Simulation summary

Crystal	Space group	Method	E_f [eV atom⁻¹]
monoclinic Zr₄Ni₄GeSi₃	Pm, No. 6	MACE-MPA-0 (machine-learned potential)	-0.88